DFT results

HfMnRuRh (No. 216)
functional: PET-OMat-S (machine-learned potential)
lowest optical phonon at the zone centre (negative if imaginary): 152.8 cm⁻¹

Cs4BeAs2 (No. 166)
functional: r2SCAN+D3(BJ)-ATM
formation energy: -0.57 eV/atom

BaAg2GaSn (No. 44)
functional: DFT-LDA
density of states within about 0.2 eV of the Fermi level: 0.481 states/eV per atom

rock-salt BaTe (Fm-3m), +3% biaxial strain in the (110) plane
functional: rev-vdW-DF2
remark: without LO-TO splitting
highest zone-center phonon: 96 cm-1

PbBi2TiO6 (No. 146)
functional: r²SCAN
calculated band gap: 2.40 eV

RbTlCuAuI4 (C2)
functional: r²SCAN
calculated band gap: 2.57 eV

GaBr2I (No. 12)
functional: HSE06+D3
lowest optical phonon at the zone centre (negative if imaginary): 18.69 cm⁻¹

Cu2CdSnSe2Te2 (No. 42)
functional: HSE
remark: doubtful
calculated smallest direct gap: 0.528 eV